Relaxed structures from a DFT study of a vacancy of W next to interstitial H in WS2 (P63/mmc); 2H polytype, at the measured lattice

They can include metastable forms, forms that only their symmetry keeps from distorting, and reference structures, such as a clean host or a free molecule. Many lattices were held, and may come from another functional. Learned potentials proposed many of the starting structures, and made any amorphous part.

A supercell with the defect (1 H, 48 S and 23 W atoms, net moment 1 μB), relaxed in r2SCAN:
72
Lattice="-9.459 5.4612 0 -9.459 -5.4612 0 3.153 0 12.323" pbc="T T T"
S -7.879 -4.556 1.523
S -12.606 -1.821 1.523
S -9.453 -1.824 1.527
S -6.3 -1.826 1.529
S -3.148 -1.824 1.527
S -14.183 0.905 1.521
S -11.03 0.908 1.525
S -7.883 0.904 1.542
S -4.717 0.904 1.541
S -1.572 0.908 1.526
S -9.456 3.639 1.525
S -6.301 3.637 1.525
W -9.454 -3.645 3.091
W -6.3 -3.649 3.09
W -14.182 -0.915 3.089
W -11.029 -0.914 3.09
W -7.878 -0.919 3.097
W -4.722 -0.918 3.098
W -1.571 -0.913 3.092
W -12.607 1.814 3.089
W -9.458 1.819 3.095
W -6.298 1.818 3.098
W -3.142 1.821 3.093
W -7.877 4.546 3.089
S -7.878 -4.555 4.654
S -12.607 -1.82 4.657
S -9.457 -1.825 4.658
S -6.3 -1.829 4.657
S -3.146 -1.828 4.656
S -14.185 0.904 4.654
S -11.032 0.905 4.657
S -7.878 0.908 4.658
S -4.717 0.909 4.662
S -1.573 0.909 4.659
S -9.454 3.64 4.656
S -6.3 3.641 4.655
S -14.27 -0.84 7.636
S -9.407 1.857 7.649
S -9.505 -3.605 7.681
S -6.361 -3.596 7.651
S -10.974 -0.86 7.651
S -7.862 -0.878 7.665
S -4.716 -0.924 7.656
S -1.593 -0.913 7.661
S -12.61 1.765 7.664
S -6.253 1.86 7.685
S -7.909 4.582 7.661
S -3.165 1.992 7.927
W -7.918 -4.521 9.226
W -3.155 -1.85 9.223
W -9.444 -1.78 9.24
W -6.303 -1.799 9.228
W -14.271 0.894 9.18
W -10.951 0.886 9.192
W -7.849 0.942 9.227
W -4.709 0.855 9.244
W -9.469 3.655 9.224
W -6.329 3.7 9.241
W -1.58 0.874 9.255
S -14.246 -0.892 10.75
S -12.614 1.732 10.733
S -9.476 -3.613 10.797
S -6.33 -3.627 10.782
S -4.719 -0.957 10.811
S -1.586 -0.955 10.805
S -10.995 -0.89 10.752
S -7.855 -0.878 10.795
S -9.431 1.837 10.786
S -6.273 1.853 10.785
S -7.919 4.579 10.791
S -3.151 1.81 10.858
H -3.148 0.917 11.873

A supercell with the defect (1 H, 48 S and 23 W atoms, net moment 1 μB), relaxed in HSE06:
72
Lattice="-9.459 5.4612 0 -9.459 -5.4612 0 3.153 0 12.323" pbc="T T T"
S -7.879 -4.556 1.537
S -12.605 -1.821 1.537
S -9.453 -1.825 1.541
S -6.3 -1.826 1.543
S -3.148 -1.824 1.541
S -14.183 0.905 1.535
S -11.03 0.907 1.539
S -1.571 0.908 1.54
S -9.456 3.638 1.538
S -6.3 3.636 1.538
S -7.882 0.903 1.554
S -4.717 0.903 1.553
W -9.454 -3.646 3.093
W -6.3 -3.649 3.091
W -14.182 -0.915 3.09
W -11.029 -0.914 3.092
W -7.877 -0.919 3.098
W -4.722 -0.918 3.098
W -1.571 -0.913 3.093
W -12.607 1.814 3.09
W -9.457 1.819 3.095
W -6.298 1.818 3.098
W -3.142 1.821 3.094
W -7.877 4.546 3.09
S -7.878 -4.556 4.643
S -12.606 -1.821 4.647
S -9.457 -1.825 4.647
S -6.3 -1.829 4.647
S -3.146 -1.828 4.646
S -14.184 0.904 4.644
S -11.032 0.905 4.646
S -7.878 0.908 4.647
S -4.718 0.908 4.65
S -1.573 0.908 4.648
S -9.454 3.64 4.645
S -6.3 3.64 4.644
S -14.287 -0.828 7.642
S -9.508 -3.602 7.692
S -6.369 -3.592 7.66
S -10.96 -0.852 7.662
S -7.857 -0.874 7.674
S -4.716 -0.933 7.665
S -1.594 -0.919 7.67
S -12.609 1.76 7.675
S -9.399 1.859 7.657
S -6.248 1.863 7.697
S -7.915 4.587 7.669
S -3.17 1.984 7.95
W -7.922 -4.519 9.224
W -3.155 -1.855 9.221
W -9.434 -1.775 9.238
W -6.304 -1.799 9.228
W -4.706 0.843 9.242
W -14.281 0.899 9.178
W -10.941 0.89 9.191
W -7.845 0.944 9.225
W -9.468 3.655 9.222
W -6.338 3.707 9.238
W -1.579 0.865 9.256
S -14.263 -0.883 10.737
S -10.979 -0.88 10.743
S -12.614 1.726 10.717
S -9.476 -3.609 10.784
S -6.337 -3.625 10.77
S -4.717 -0.965 10.8
S -1.587 -0.962 10.794
S -7.85 -0.873 10.784
S -9.424 1.839 10.774
S -3.15 1.792 10.842
S -6.269 1.858 10.77
S -7.925 4.584 10.779
H -3.146 0.915 11.868

A supercell with the defect (1 H, 48 S and 23 W atoms, net moment 1 μB), relaxed in PBEsol:
72
Lattice="-9.459 5.4612 0 -9.459 -5.4612 0 3.153 0 12.323" pbc="T T T"
S -7.878 -4.562 1.528
S -12.606 -1.825 1.524
S -9.452 -1.829 1.529
S -6.3 -1.832 1.534
S -3.148 -1.83 1.53
S -14.183 0.899 1.526
S -11.03 0.903 1.529
S -7.881 0.897 1.544
S -4.72 0.897 1.541
S -1.57 0.902 1.528
S -9.454 3.634 1.528
S -6.301 3.632 1.529
W -9.453 -3.651 3.094
W -6.299 -3.655 3.095
W -14.181 -0.92 3.093
W -11.028 -0.919 3.093
W -7.877 -0.925 3.101
W -4.721 -0.924 3.101
W -1.571 -0.919 3.095
W -12.606 1.808 3.094
W -9.457 1.814 3.098
W -6.297 1.812 3.101
W -3.142 1.815 3.093
W -7.876 4.54 3.095
S -7.878 -4.56 4.66
S -12.605 -1.827 4.659
S -9.458 -1.83 4.663
S -6.299 -1.835 4.663
S -3.145 -1.833 4.661
S -14.184 0.897 4.662
S -11.031 0.898 4.662
S -7.878 0.903 4.662
S -4.716 0.904 4.663
S -1.573 0.903 4.661
S -9.455 3.634 4.661
S -6.298 3.635 4.661
S -6.361 -3.592 7.645
S -10.976 -0.856 7.645
S -14.262 -0.847 7.636
S -9.409 1.866 7.643
S -9.502 -3.602 7.676
S -7.87 -0.877 7.661
S -4.721 -0.907 7.655
S -1.592 -0.902 7.658
S -12.613 1.78 7.65
S -6.264 1.86 7.677
S -7.902 4.583 7.659
S -3.159 2.034 7.942
W -7.916 -4.517 9.222
W -9.444 -1.782 9.242
W -6.304 -1.793 9.223
W -3.157 -1.84 9.216
W -14.265 0.899 9.172
W -10.961 0.896 9.178
W -7.856 0.945 9.223
W -4.723 0.877 9.248
W -9.469 3.663 9.221
W -6.329 3.686 9.24
W -1.582 0.887 9.252
S -14.234 -0.892 10.738
S -11.002 -0.891 10.741
S -12.615 1.744 10.725
S -9.472 -3.613 10.798
S -6.325 -3.624 10.776
S -7.857 -0.877 10.792
S -4.72 -0.946 10.805
S -1.59 -0.945 10.801
S -9.442 1.839 10.779
S -6.29 1.851 10.793
S -7.915 4.582 10.789
S -3.155 1.821 10.851
H -3.151 0.911 11.883

A supercell with the defect (1 H, 48 S and 23 W atoms, net moment 1 μB), relaxed in RPBE:
72
Lattice="-9.459 5.4612 0 -9.459 -5.4612 0 3.153 0 12.323" pbc="T T T"
S -7.879 -4.56 1.506
S -12.607 -1.825 1.504
S -9.453 -1.828 1.509
S -6.301 -1.83 1.513
S -3.148 -1.828 1.51
S -14.184 0.9 1.504
S -11.03 0.904 1.508
S -7.883 0.899 1.526
S -4.717 0.899 1.524
S -1.572 0.904 1.508
S -9.455 3.636 1.507
S -6.301 3.633 1.508
W -6.3 -3.653 3.089
W -9.454 -3.65 3.09
W -14.182 -0.919 3.088
W -11.03 -0.918 3.089
W -7.878 -0.924 3.097
W -4.722 -0.922 3.098
W -1.571 -0.917 3.091
W -12.607 1.81 3.089
W -9.458 1.815 3.095
W -6.298 1.814 3.098
W -3.142 1.817 3.092
W -7.877 4.542 3.089
S -7.879 -4.559 4.67
S -12.607 -1.825 4.673
S -9.459 -1.828 4.674
S -6.3 -1.833 4.674
S -3.146 -1.832 4.673
S -14.185 0.899 4.672
S -11.032 0.9 4.674
S -7.879 0.904 4.674
S -4.717 0.905 4.678
S -1.574 0.905 4.676
S -9.455 3.636 4.673
S -6.299 3.637 4.673
S -6.355 -3.597 7.636
S -14.254 -0.85 7.628
S -10.988 -0.865 7.642
S -7.87 -0.88 7.649
S -4.718 -0.911 7.641
S -1.592 -0.903 7.645
S -12.611 1.778 7.644
S -9.414 1.858 7.633
S -7.901 4.581 7.647
S -9.5 -3.606 7.661
S -6.261 1.857 7.664
S -3.161 2.027 7.92
W -7.913 -4.521 9.226
W -9.448 -1.785 9.243
W -6.303 -1.796 9.227
W -3.156 -1.841 9.222
W -14.26 0.895 9.182
W -10.964 0.89 9.191
W -7.855 0.943 9.227
W -4.717 0.874 9.246
W -9.468 3.66 9.224
W -6.323 3.688 9.242
W -1.58 0.888 9.253
S -9.471 -3.615 10.817
S -6.324 -3.626 10.798
S -14.231 -0.896 10.759
S -11.007 -0.895 10.762
S -7.859 -0.88 10.811
S -4.72 -0.945 10.825
S -1.587 -0.944 10.82
S -12.615 1.745 10.753
S -9.439 1.838 10.802
S -6.285 1.85 10.808
S -7.913 4.578 10.808
S -3.152 1.836 10.861
H -3.149 0.933 11.879
